First-principles data

We ran DFT-HSE06 on a Ga dangling bond (backed by two As and one O) with added H near the interface of Al2O3 on cation-terminated In0.5Ga0.5As(001) (0.4 Å into In₀.₅Ga₀.₅As from interface 1 (cation-terminated top (001) face of In₀.₅Ga₀.₅As, in contact with Al₂O₃)) (remark: one site in one model; shallow levels aren't counted; a lower structure may be missing) and found that its lowest-energy charge state over the entire In₀.₅Ga₀.₅As bandgap is 0.00 e.